DFT results

| Crystal | Case | Theory | ⁴³Ca quadrupolar coupling constant C$_Q$ [MHz] | Voronoi spin population of the atom [electrons] |
|---|---|---|---|---|
| baddeleyite (zirconium(IV) oxide) | Ca$_\text{Zr}$–N$_\text{O}$ pair, charge +2, spin 1/2, on the O site with 3 Zr at a mean 2.09 Å, about C1 symmetry, nucleus: Ca with 6 O at 2.17 to 2.37 Å and 1 N at 2.94 Å, part of the defect, 2.94 Å from the atom with the most spin | r2SCAN on HSE06 geometries | -3.26 | -0.001 |